We ran r2SCAN on diffusion of the Sc self-interstitial along the Σ3 (112)[1-10] symmetric tilt grain boundary in L12 Al3Sc (remark: not checked against measurements; the defect's lowest form includes an antisite, and might come apart) and found that its segregation energy from the same defect in bulk Al3Sc (negative if bound) is -3.51 eV.

When diffusion of the pair of substitutional Cu and a vacancy on Al sites along the coincidence interface of Al3Sc(111) with Ta-terminated WC-type TaN(0001) (1:4 coincidence cell, rotation angle 0°, TaN strained by -1.6% and -1.6%) is calculated with r2SCAN (remark: this method missed its lab check; an idealized interface), the segregation energy from the same defect in bulk Al3Sc (negative if bound) is 0.60 eV.